polar orthorhombic hafnium dioxide (Pca2_1, #29), Al_Hf-Ta_Hf | DFT-HSE06 (remark: some electrons of Al_Hf–Ta_Hf(-8) may be the host's own; Al_Hf–Ta_Hf(-8) may not be converged; shallow levels aren't counted) | q_min (most negative stable charge): -8 e